## V_O with added H near the a-La2O3/a-SiO2 interface, a-SiO2 side of interface 1, d = 0.3 Å
TASK results
remark: one site in one model; shallow levels aren't counted; the passivant doesn't stay bonded at the defect; includes a wider rearrangement of the stack; its depth differs with its charge
stable charge with the Fermi level at the VBM of amorphous La2O3: 3 e
stable charge with the Fermi level at the CBM of amorphous La2O3: -1 e

## extra H atom at an interstitial site near the amorphous La2O3/amorphous HfO2 interface, a-La2O3 side, 5.3 Å from interface 2, nearest neighbors 1 La and 1 O (q = +1), 3 La (q = -1)
r²SCAN results
remark: one site in one model; shallow levels aren't counted; includes a wider rearrangement of the stack
stable charge with the Fermi level at the VBM of amorphous La2O3: 1 e
stable charge with the Fermi level at the CBM of amorphous La2O3: -1 e